Simulation summary

r2SCAN+rVV10 gives the etch step (*Si)2(*SiCl)Si• + COF2(g) → (*Si)2(*SiCl)SiF + COF(g) (the dangling bond taking F from COF2) on (2×1)-reconstructed Si(100) surface with each dimer atom capped by a single Cl (1.18 nm² surface cell) (remark: its k-points omit Γ, so the gap may be too wide) a highest occupied level of the slab (before the step, relative to vacuum) of -6.07 eV and a lowest unoccupied level of the slab (before the step, relative to vacuum) of -4.94 eV.

r2SCAN+rVV10 gives the etch step (*O)2Si(CH3)2 + HF(g) + NH3(g) → (*O)2SiF(CH3) + CH4(g) + NH3(g) (HF replacing CH3, with NH3 as the proton's relay) on non-crystalline SiO2 carrying 4.1 Si-CH3 moieties per nm² (reacting Si: initial d(Si-O) = 1.64, 1.65 Å, d(Si-C) = 1.84, 1.85 Å, 1.84 Å bond broken, 1.45 nm² supercell) (remark: one patch of a glass that a learned potential made; one site of one small amorphous model) a highest occupied level of the slab (before the step, relative to vacuum) of -7.25 eV and a lowest unoccupied level of the slab (before the step, relative to vacuum) of -1.11 eV.